When SnGeSb2 [R-3m, rhombohedral] is calculated with r2SCAN+rVV10, the volume-normalized absorption cross section of a small nanosphere in water (400–700 nm) is 4.7 μm²/μm³ and the volume-normalized absorption cross section of a small nanosphere in water (700–1350 nm) is 1.1 μm²/μm³. When YbZn11 [I41/amd, tetragonal] is calculated with r2SCAN, the volume-normalized absorption cross section of a small nanosphere in water (400–700 nm) is 7.4 μm²/μm³ and the volume-normalized absorption cross section of a small nanosphere in water (700–1350 nm) is 2.7 μm²/μm³. When HfZrNi2Pd2In2 [P-4m2, tetragonal] is calculated with r2SCAN, the volume-normalized absorption cross section of a small nanosphere in water (400–700 nm) is 16 μm²/μm³ and the volume-normalized absorption cross section of a small nanosphere in water (700–1350 nm) is 8.1 μm²/μm³. We ran r2SCAN+rVV10 on RaTeSe2 [Pm] and found that its volume-normalized absorption cross section of a small nanosphere in water (400–700 nm) is 15 μm²/μm³ and its volume-normalized absorption cross section of a small nanosphere in water (700–1350 nm) is 5.7 μm²/μm³. We ran r2SCAN on CuMg2Se3 [P63/mcm] and found that its volume-normalized absorption cross section of a small nanosphere in water (400–700 nm) is 6.6 μm²/μm³ and its volume-normalized absorption cross section of a small nanosphere in water (700–1350 nm) is 24 μm²/μm³. We ran r2SCAN on Pd12Ga3Sn [P4/mmm] and found that its volume-normalized absorption cross section of a small nanosphere in water (400–700 nm) is 13 μm²/μm³ and its volume-normalized absorption cross section of a small nanosphere in water (700–1350 nm) is 3.7 μm²/μm³. When LaRh5Si2 [Immm, orthorhombic] is calculated with r2SCAN, the volume-normalized absorption cross section of a small nanosphere in water (400–700 nm) is 14 μm²/μm³ and the volume-normalized absorption cross section of a small nanosphere in water (700–1350 nm) is 4.4 μm²/μm³. We ran r2SCAN on La2Ir4Sb3As [P-4m2, tetragonal] and found that its volume-normalized absorption cross section of a small nanosphere in water (400–700 nm) is 15 μm²/μm³ and its volume-normalized absorption cross section of a small nanosphere in water (700–1350 nm) is 6.2 μm²/μm³. When LaTaGe3 [P63/mmc, hexagonal] is calculated with r2SCAN, the volume-normalized absorption cross section of a small nanosphere in water (400–700 nm) is 9.5 μm²/μm³ and the volume-normalized absorption cross section of a small nanosphere in water (700–1350 nm) is 4.6 μm²/μm³. When Y3MgCu3 [Cmcm, orthorhombic] is calculated with r2SCAN, the volume-normalized absorption cross section of a small nanosphere in water (400–700 nm) is 32 μm²/μm³ and the volume-normalized absorption cross section of a small nanosphere in water (700–1350 nm) is 4.3 μm²/μm³. We ran r2SCAN on Zr2Co3Sn [P63/mmc, hexagonal] and found that its volume-normalized absorption cross section of a small nanosphere in water (400–700 nm) is 13 μm²/μm³ and its volume-normalized absorption cross section of a small nanosphere in water (700–1350 nm) is 4.7 μm²/μm³. When Sr2FeTiO6 [Fm-3m, cubic] is calculated with r2SCAN+U, the volume-normalized absorption cross section of a small nanosphere in water (400–700 nm) is 4.7 μm²/μm³ and the volume-normalized absorption cross section of a small nanosphere in water (700–1350 nm) is 23 μm²/μm³. When Cu6Zn5In [Cmmm, orthorhombic] is calculated with r2SCAN, the volume-normalized absorption cross section of a small nanosphere in water (400–700 nm) is 20 μm²/μm³ and the volume-normalized absorption cross section of a small nanosphere in water (700–1350 nm) is 0.92 μm²/μm³. We ran r2SCAN on Ce2CoIn8 [P4/mmm, tetragonal] and found that its volume-normalized absorption cross section of a small nanosphere in water (400–700 nm) is 15 μm²/μm³ and its volume-normalized absorption cross section of a small nanosphere in water (700–1350 nm) is 4.0 μm²/μm³. When Ni2Au3Zn4 [C2/m, monoclinic] is calculated with r2SCAN, the volume-normalized absorption cross section of a small nanosphere in water (400–700 nm) is 17 μm²/μm³ and the volume-normalized absorption cross section of a small nanosphere in water (700–1350 nm) is 4.6 μm²/μm³. We ran r2SCAN on Co3Ni [R-3m] and found that its volume-normalized absorption cross section of a small nanosphere in water (400–700 nm) is 13 μm²/μm³ and its volume-normalized absorption cross section of a small nanosphere in water (700–1350 nm) is 3.6 μm²/μm³.